Simulation summary

Within MACE-MPA-0 (machine-learned potential), Ga2AlBAs4 (Cm) is found to have a bulk modulus B of 73 GPa.
ordered Sn0.25Si0.75O2 (C2) was studied in SevenNet-0 (machine-learned potential), where its bulk modulus B equals 12 GPa.
cubic perovskite SrCrO3 was studied in r²SCAN+rVV10, where its bulk modulus B equals 199 GPa. Experimentally, it has a bulk modulus of 178 GPa (perovskite, 298 K, high-pressure x-ray diffraction).
ordered Ba0.8Ca0.2O (I4/mmm) was studied in rigid-ion Morse (force field), where its bulk modulus B equals 61 GPa.
Within r2SCAN, In3GaSb2As2 (P-4m2) is found to have a bulk modulus B of 52 GPa.
Within Stillinger-Weber (force field), Cd6SSe5 (P3m1) is found to have a bulk modulus B of 55 GPa.
beta-HgS was studied in PBEsol, where its bulk modulus B equals 60 GPa. Measurements on HgS (phase not stated) find a bulk modulus of 68.6 GPa.
Within MACE-MPA-0 (machine-learned potential), PbAs2O6 (P-31m) is found to have a bulk modulus B of 104 GPa.
Within GFN1-xTB (tight binding), InGaN2 (P3m1) is found to have a bulk modulus B of 86 GPa.
RuCo2Si6 (P-3m1) was studied in MACE-MPA-0 (machine-learned potential), where its bulk modulus B equals 173 GPa.
PbZn2N2 (P-3m1) was studied in PET-OMAD-S (machine-learned potential), where its bulk modulus B equals 115 GPa.
Within PBE, ordered Cd0.5Zn0.5Te (I-42d) is found to have a bulk modulus B of 40 GPa.
Within MACE-MPA-0 (machine-learned potential), WO3 (Pm-3m) is found to have a bulk modulus B of 208 GPa. In experiments on WO3 (P21/c), the bulk modulus is 27 GPa.
ordered GaP0.5As0.5 (P3m1) was studied in PET-OMat-S (machine-learned potential), where its bulk modulus B equals 66 GPa.
Within PBE, Cs2RbI3 (I4/mmm) is found to have a bulk modulus B of 8 GPa.
Within GFN1-xTB (tight binding), BN (P-6m2) is found to have a bulk modulus B of 125 GPa. Measurements on BN (zinc blende, F-43m) find a bulk modulus of 400 GPa (300 K, adiabatic, derived from elastic constants).